| formula | symmetry | case | method | remark | activation energy of diffusion at a fixed vacancy concentration [eV] |
|---|---|---|---|---|---|
| cubic zirconium(III) nitride | Fm-3m | vacancy-mediated Ni diffusion, occupying the Zr lattice site, associated with a missing Zr atom | PBEsol on r2SCAN geometries | the same calculation in r2SCAN missed its lab check | 2.68 |
| NiAl | Pm-3m | Na migration by the vacancy mechanism, on Al's site, paired with a vacancy of Al | optB86b-vdW on r2SCAN geometries | the same calculation in r2SCAN missed its lab check; an upper bound | 1.73 |
| hexagonal Ti2AlN | P63/mmc | vacancy-mediated Ru diffusion, occupying the Al lattice site, associated with a missing Al atom | PBEsol on r2SCAN geometries | the same calculation in r2SCAN missed its lab check | 0.84 |
| WSi2 | I4/mmm | Pt migration by the vacancy mechanism, on W's site, paired with a vacancy of W | r2SCAN | this method missed its lab check; may not be converged with the cell's size; an upper bound | 6.35 |